DFT results

NbON (#12) / r²SCAN / B/G ratio 2.66 / longitudinal speed of sound 6.78 km/s / transverse speed of sound 3.39 km/s / average sound velocity 3.80 km/s / characteristic Debye temperature Θ 477 K / minimal lattice thermal conductivity (k_min) 1.3 W/m·K
C13H14O5 (P21) / r2SCAN+rVV10 / B/G ratio 2.20 / longitudinal speed of sound 3.95 km/s / transverse speed of sound 2.10 km/s / average sound velocity 2.35 km/s / characteristic Debye temperature Θ 343 K / minimal lattice thermal conductivity (k_min) 1.1 W/m·K
BaAg2ZnF8 (#2) / r²SCAN / B/G ratio 2.51 / longitudinal speed of sound 3.82 km/s / transverse speed of sound 1.95 km/s / average sound velocity 2.18 km/s / characteristic Debye temperature Θ 262 K / minimal lattice thermal conductivity (k_min) 0.70 W/m·K
HfNbSn (#139) / r²SCAN (remark: metallic, and in good metals electrons carry most of the heat) / B/G ratio 3.39 / longitudinal speed of sound 4.27 km/s / transverse speed of sound 1.97 km/s / average sound velocity 2.22 km/s / characteristic Debye temperature Θ 239 K / minimal lattice thermal conductivity (k_min) 0.60 W/m·K
Y3NS3 (Pnma) / r²SCAN / B/G ratio 1.96 / longitudinal speed of sound 5.39 km/s / transverse speed of sound 2.97 km/s / average sound velocity 3.31 km/s / characteristic Debye temperature Θ 357 K / minimal lattice thermal conductivity (k_min) 0.83 W/m·K
GeO2 (#87) / r²SCAN / B/G ratio 2.41 / longitudinal speed of sound 6.72 km/s / transverse speed of sound 3.48 km/s / average sound velocity 3.89 km/s / characteristic Debye temperature Θ 515 K / minimal lattice thermal conductivity (k_min) 1.5 W/m·K; vs expt.: GeO2 (rutile, P42/mnm): longitudinal speed of sound 8.56 km/s (298 K), transverse speed of sound 4.902 km/s (293 K, Hill average of single-crystal elastic constants, ultrasonic pulse); GeO2 (tetragonal, P42/mnm): Debye temperature 870 K
Heusler Ru2HfSn (#225) / r²SCAN / B/G ratio 1.78 / longitudinal speed of sound 5.49 km/s / transverse speed of sound 3.11 km/s / average sound velocity 3.46 km/s / characteristic Debye temperature Θ 405 K / minimal lattice thermal conductivity (k_min) 1.0 W/m·K
Zr4InC3 (P63/mmc) / r²SCAN (remark: metallic, and in good metals electrons carry most of the heat) / B/G ratio 1.38 / longitudinal speed of sound 6.79 km/s / transverse speed of sound 4.12 km/s / average sound velocity 4.55 km/s / characteristic Debye temperature Θ 541 K / minimal lattice thermal conductivity (k_min) 1.3 W/m·K
NaSmGeO4 (#62) / r²SCAN / B/G ratio 2.13 / longitudinal speed of sound 5.36 km/s / transverse speed of sound 2.88 km/s / average sound velocity 3.22 km/s / characteristic Debye temperature Θ 393 K / minimal lattice thermal conductivity (k_min) 1.0 W/m·K
Mg3PdO2(BO3)2 (#12) / r²SCAN / B/G ratio 1.98 / longitudinal speed of sound 7.94 km/s / transverse speed of sound 4.36 km/s / average sound velocity 4.86 km/s / characteristic Debye temperature Θ 680 K / minimal lattice thermal conductivity (k_min) 2.0 W/m·K
Mg2Al2S5 (#164) / r2SCAN+rVV10 / B/G ratio 1.75 / longitudinal speed of sound 5.80 km/s / transverse speed of sound 3.30 km/s / average sound velocity 3.67 km/s / characteristic Debye temperature Θ 404 K / minimal lattice thermal conductivity (k_min) 0.94 W/m·K
TiMn2Co5 (I4/mmm) / r²SCAN (remark: metallic, and in good metals electrons carry most of the heat) / B/G ratio 1.54 / longitudinal speed of sound 5.91 km/s / transverse speed of sound 3.48 km/s / average sound velocity 3.86 km/s / characteristic Debye temperature Θ 502 K / minimal lattice thermal conductivity (k_min) 1.4 W/m·K